Simulation summary

a mean-field microkinetic model on optB88-vdW//rev-vdW-DF2 (worse than guessing on published processes) run on thermal ALD of CoSi2 on Co/Si-terminated CoSi2(110) from Co(Me-amd)2, then SiH2Cl2, doses: 10 Pa for 2 s then 100 Pa for 10 s, with 5 s purges, Me-amd: N,N'-dimethylacetamidinate (remark: this model missed its lab check; the model has no sink for the precursor's carbon, so any that stays limits growth; some by-products' volatility is assumed; saturation is unsure, as dense layers rebuild the surface; no growth of CoSi2, with solid C favoured; that may be false, as this functional puts deposition too far uphill; not yet steady) finished: net Co atom uptake per ALD cycle at 100 °C = 0.00 atoms/nm², net Si atom uptake per ALD cycle at 100 °C = 0.00 atoms/nm²
a mean-field microkinetic model on r2SCAN+rVV10//rev-vdW-DF2 (worse than guessing on published processes) run on thermal ALD of CoSi on Co/Si-terminated CoSi(100) from Co(iPr-amd)2, then SiH2Cl2, doses: 10 Pa for 2 s then 100 Pa for 10 s, with 5 s purges, iPr-amd: N,N'-diisopropylacetamidinate (remark: this model missed its lab check; growth from the precursor alone may be false; the precursor already loosens a ligand as it lands; the model has no sink for the precursor's carbon, so any that stays limits growth; some by-products' volatility is assumed; the precursor may be bound too weakly, as this method favours another spin; the slab's lower magnetic state isn't used; no growth of CoSi, with solid Si3N4 favoured; that may be false, as this functional puts deposition too far uphill; not yet steady) finished: net Co atom uptake per ALD cycle at 100 °C = 0.015 atoms/nm², net Si atom uptake per ALD cycle at 100 °C = 0.029 atoms/nm²
a mean-field microkinetic model on optB88-vdW//rev-vdW-DF2 (worse than guessing on published processes) run on thermal ALD Co from (EtCp)2Co and HCOOH on Co(0001) substrates, doses: 10 Pa for 2 s then 100 Pa for 10 s, with 5 s purges (remark: this model missed its lab check; the model has no sink for the precursor's carbon, so any that stays limits growth; saturation is unsure, as dense layers rebuild the surface; self-limited growth, with solid C favoured) finished: net Co atom uptake per ALD cycle at 300 °C = 1.2 atoms/nm²